Calculated properties

| Compound | Case | Method | Result |
|---|---|---|---|
| free pair of neutral hydrogen and platinum atoms | lowest electronic state found, spin-unrestricted | scalar-relativistic r2SCAN | expectation value of S² (0.07 Å apart) 0.75; expectation value of S² (0.1 Å apart) 0.75; expectation value of S² (0.125 Å apart) 0.75; expectation value of S² (0.15 Å apart) 0.75; expectation value of S² (0.2 Å apart) 0.75; expectation value of S² (0.25 Å apart) 0.75 |
| free pair of neutral magnesium and silver atoms | lowest electronic state found, spin-unrestricted | scalar-relativistic r2SCAN | expectation value of S² (0.5 Å apart) 3.76; expectation value of S² (0.6 Å apart) 0.78; expectation value of S² (0.7 Å apart) 0.77; expectation value of S² (0.8 Å apart) 3.75; expectation value of S² (0.9 Å apart) 3.76; expectation value of S² (1 Å apart) 1.52 |
| free pair of neutral bromine and ruthenium atoms | lowest electronic state found, spin-unrestricted | scalar-relativistic r2SCAN | expectation value of S² (0.7 Å apart) 0.76; expectation value of S² (0.8 Å apart) 0.76; expectation value of S² (0.9 Å apart) 0.75; expectation value of S² (1 Å apart) 3.76; expectation value of S² (1.1 Å apart) 3.76; expectation value of S² (1.2 Å apart) 3.76 |
| free pair of neutral hydrogen and gold atoms | lowest electronic state found, spin-unrestricted | scalar-relativistic r2SCAN | expectation value of S² (0.7 Å apart) 0.00; expectation value of S² (0.8 Å apart) 0.00; expectation value of S² (0.9 Å apart) 0.00; expectation value of S² (1 Å apart) 0.00; expectation value of S² (1.1 Å apart) 0.00; expectation value of S² (1.2 Å apart) 0.00 |
| free pair of neutral cobalt and zirconium atoms | lowest electronic state found, spin-unrestricted | scalar-relativistic r2SCAN | expectation value of S² (0.25 Å apart) 0.75; expectation value of S² (0.3 Å apart) 0.76; expectation value of S² (0.35 Å apart) 0.76; expectation value of S² (0.4 Å apart) 0.76; expectation value of S² (0.45 Å apart) 0.76; expectation value of S² (0.5 Å apart) 0.76 |
| free pair of neutral aluminum and iridium atoms | lowest electronic state found, spin-unrestricted | scalar-relativistic r2SCAN | expectation value of S² (0.25 Å apart) 0.00; expectation value of S² (0.3 Å apart) 2.01; expectation value of S² (0.35 Å apart) 2.01; expectation value of S² (0.4 Å apart) 0.00; expectation value of S² (0.45 Å apart) 0.00; expectation value of S² (0.5 Å apart) 0.00 |
| free pair of neutral calcium and scandium atoms | lowest electronic state found, spin-unrestricted | scalar-relativistic r2SCAN | expectation value of S² (1.8 Å apart) 3.78; expectation value of S² (2 Å apart) 3.78; expectation value of S² (2.2 Å apart) 3.84; expectation value of S² (2.4 Å apart) 3.87; expectation value of S² (2.6 Å apart) 1.92; expectation value of S² (2.8 Å apart) 1.94 |
| system of two uncharged Cr atoms in free space | lowest electronic state found, spin-unrestricted | scalar-relativistic r2SCAN | expectation value of S² (1.8 Å apart) 3.28 |
| free pair of neutral niobium and palladium atoms | lowest electronic state found, spin-unrestricted | scalar-relativistic r2SCAN | expectation value of S² (1.3 Å apart) 3.76; expectation value of S² (1.4 Å apart) 3.76; expectation value of S² (1.5 Å apart) 3.76; expectation value of S² (1.6 Å apart) 3.76; expectation value of S² (1.8 Å apart) 3.77; expectation value of S² (2 Å apart) 3.78 |
| free pair of neutral titanium and palladium atoms | lowest electronic state found, spin-unrestricted | scalar-relativistic r2SCAN | expectation value of S² (1.2 Å apart) 2.04; expectation value of S² (1.3 Å apart) 2.01; expectation value of S² (1.4 Å apart) 2.01; expectation value of S² (1.5 Å apart) 2.01; expectation value of S² (1.6 Å apart) 2.01; expectation value of S² (1.8 Å apart) 2.02 |
| free pair of neutral scandium and copper atoms | lowest electronic state found, spin-unrestricted | scalar-relativistic r2SCAN | expectation value of S² (0.5 Å apart) 2.01; expectation value of S² (0.6 Å apart) 2.01; expectation value of S² (0.7 Å apart) 2.01; expectation value of S² (0.8 Å apart) 2.02; expectation value of S² (0.9 Å apart) 2.02; expectation value of S² (1 Å apart) 2.02 |
| system of two uncharged In atoms in free space | lowest electronic state found, spin-unrestricted | scalar-relativistic r2SCAN | expectation value of S² (0.35 Å apart) 2.02; expectation value of S² (0.4 Å apart) 2.02; expectation value of S² (0.45 Å apart) 2.02; expectation value of S² (0.5 Å apart) 1.00; expectation value of S² (0.6 Å apart) 0.00; expectation value of S² (0.7 Å apart) 0.00 |
| free pair of neutral argon and xenon atoms | lowest electronic state found, spin-unrestricted | scalar-relativistic r2SCAN | expectation value of S² (1.2 Å apart) 2.00; expectation value of S² (1.3 Å apart) 2.00; expectation value of S² (1.4 Å apart) 0.00; expectation value of S² (1.5 Å apart) 0.00; expectation value of S² (1.6 Å apart) 0.00; expectation value of S² (1.8 Å apart) 0.00 |
| an isolated pair of neutral F and Hf atoms | lowest electronic state found, spin-unrestricted | scalar-relativistic r2SCAN | expectation value of S² (0.5 Å apart) 0.76; expectation value of S² (0.6 Å apart) 0.76; expectation value of S² (0.7 Å apart) 0.76; expectation value of S² (0.8 Å apart) 1.76; expectation value of S² (0.9 Å apart) 3.76; expectation value of S² (1 Å apart) 0.76 |
| free pair of neutral sodium and phosphorus atoms | lowest electronic state found, spin-unrestricted | scalar-relativistic r2SCAN | expectation value of S² (0.35 Å apart) 0.50; expectation value of S² (0.4 Å apart) 0.83; expectation value of S² (0.45 Å apart) 0.94; expectation value of S² (0.5 Å apart) 2.01; expectation value of S² (0.6 Å apart) 0.00; expectation value of S² (0.7 Å apart) 0.00 |
| free pair of neutral cadmium and iodine atoms | lowest electronic state found, spin-unrestricted | scalar-relativistic r2SCAN | expectation value of S² (1.4 Å apart) 0.75; expectation value of S² (1.5 Å apart) 0.75; expectation value of S² (1.6 Å apart) 0.75; expectation value of S² (1.8 Å apart) 0.75; expectation value of S² (2 Å apart) 0.75; expectation value of S² (2.2 Å apart) 0.75 |
| free pair of neutral aluminum and antimony atoms | lowest electronic state found, spin-unrestricted | scalar-relativistic r2SCAN | expectation value of S² (0.6 Å apart) 2.01; expectation value of S² (0.7 Å apart) 0.00; expectation value of S² (0.8 Å apart) 0.00; expectation value of S² (0.9 Å apart) 0.00; expectation value of S² (1 Å apart) 0.00; expectation value of S² (1.1 Å apart) 0.00 |
| free pair of neutral scandium and bismuth atoms | lowest electronic state found, spin-unrestricted | scalar-relativistic r2SCAN | expectation value of S² (1.3 Å apart) 2.01; expectation value of S² (1.4 Å apart) 2.01; expectation value of S² (1.5 Å apart) 2.01; expectation value of S² (1.6 Å apart) 2.01; expectation value of S² (1.8 Å apart) 0.61; expectation value of S² (2 Å apart) 0.08 |
| an isolated pair of neutral Sc and Au atoms | lowest electronic state found, spin-unrestricted | scalar-relativistic r2SCAN | expectation value of S² (0.7 Å apart) 2.02; expectation value of S² (0.8 Å apart) 2.02; expectation value of S² (0.9 Å apart) 2.02; expectation value of S² (1 Å apart) 2.02; expectation value of S² (1.1 Å apart) 2.02; expectation value of S² (1.2 Å apart) 2.02 |
| free pair of neutral calcium and antimony atoms | lowest electronic state found, spin-unrestricted | scalar-relativistic r2SCAN | expectation value of S² (0.25 Å apart) 1.43; expectation value of S² (0.3 Å apart) 0.76; expectation value of S² (0.35 Å apart) 3.75; expectation value of S² (0.4 Å apart) 3.76; expectation value of S² (0.45 Å apart) 0.76; expectation value of S² (0.5 Å apart) 3.76 |
| an isolated pair of neutral Al and Ga atoms | lowest electronic state found, spin-unrestricted | scalar-relativistic r2SCAN | expectation value of S² (0.2 Å apart) 2.00; expectation value of S² (0.25 Å apart) 0.00; expectation value of S² (0.3 Å apart) 0.00; expectation value of S² (0.35 Å apart) 0.00; expectation value of S² (0.4 Å apart) 0.00; expectation value of S² (0.45 Å apart) 0.00 |
| free pair of neutral zinc and rhodium atoms | lowest electronic state found, spin-unrestricted | scalar-relativistic r2SCAN | expectation value of S² (0.7 Å apart) 0.76; expectation value of S² (0.8 Å apart) 0.76; expectation value of S² (0.9 Å apart) 0.76; expectation value of S² (1 Å apart) 0.77; expectation value of S² (1.1 Å apart) 0.76; expectation value of S² (1.2 Å apart) 0.76 |
| an isolated pair of neutral Ar and Sr atoms | lowest electronic state found, spin-unrestricted | scalar-relativistic r2SCAN | expectation value of S² (0.25 Å apart) 0.00; expectation value of S² (0.3 Å apart) 0.00; expectation value of S² (0.35 Å apart) 0.00; expectation value of S² (0.4 Å apart) 2.00; expectation value of S² (0.45 Å apart) 0.00; expectation value of S² (0.5 Å apart) 0.00 |
| free pair of neutral titanium and nickel atoms | lowest electronic state found, spin-unrestricted | scalar-relativistic r2SCAN | expectation value of S² (0.5 Å apart) 2.01; expectation value of S² (0.6 Å apart) 2.01; expectation value of S² (0.7 Å apart) 2.02; expectation value of S² (0.8 Å apart) 2.02; expectation value of S² (0.9 Å apart) 2.03; expectation value of S² (1 Å apart) 2.03 |
| an isolated pair of neutral H and Kr atoms | lowest electronic state found, spin-unrestricted | scalar-relativistic r2SCAN | expectation value of S² (0.6 Å apart) 0.75; expectation value of S² (0.7 Å apart) 0.75; expectation value of S² (0.8 Å apart) 0.75; expectation value of S² (0.9 Å apart) 0.75; expectation value of S² (1 Å apart) 0.75; expectation value of S² (1.1 Å apart) 0.75 |
| an isolated pair of neutral Fe and Se atoms | lowest electronic state found, spin-unrestricted | scalar-relativistic r2SCAN | expectation value of S² (2 Å apart) 6.05 |
| free pair of neutral tellurium and lanthanum atoms | lowest electronic state found, spin-unrestricted | scalar-relativistic r2SCAN | expectation value of S² (0.8 Å apart) 3.77; expectation value of S² (0.9 Å apart) 4.81; expectation value of S² (1 Å apart) 3.77; expectation value of S² (1.1 Å apart) 3.76; expectation value of S² (1.2 Å apart) 0.75; expectation value of S² (1.3 Å apart) 3.76 |
| an isolated pair of neutral F and S atoms | lowest electronic state found, spin-unrestricted | scalar-relativistic r2SCAN | expectation value of S² (0.1 Å apart) 0.75; expectation value of S² (0.125 Å apart) 0.75; expectation value of S² (0.15 Å apart) 0.75; expectation value of S² (0.2 Å apart) 0.75; expectation value of S² (0.25 Å apart) 0.75; expectation value of S² (0.3 Å apart) 0.75 |
| free pair of neutral boron and bromine atoms | lowest electronic state found, spin-unrestricted | scalar-relativistic r2SCAN | expectation value of S² (1.5 Å apart) 0.00; expectation value of S² (1.6 Å apart) 0.00 |
| free pair of neutral phosphorus and tin atoms | lowest electronic state found, spin-unrestricted | scalar-relativistic r2SCAN | expectation value of S² (2 Å apart) 0.76; expectation value of S² (2.2 Å apart) 0.76 |
| free pair of neutral iron and hafnium atoms | lowest electronic state found, spin-unrestricted | scalar-relativistic r2SCAN | expectation value of S² (1.3 Å apart) 0.27; expectation value of S² (1.4 Å apart) 0.19; expectation value of S² (1.5 Å apart) 0.09; expectation value of S² (1.6 Å apart) 0.00; expectation value of S² (1.8 Å apart) 0.00 |
| free pair of neutral niobium and mercury atoms | lowest electronic state found, spin-unrestricted | scalar-relativistic r2SCAN | expectation value of S² (0.35 Å apart) 0.75; expectation value of S² (0.4 Å apart) 1.76; expectation value of S² (0.45 Å apart) 3.76; expectation value of S² (0.5 Å apart) 3.75; expectation value of S² (0.6 Å apart) 3.76; expectation value of S² (0.7 Å apart) 3.77 |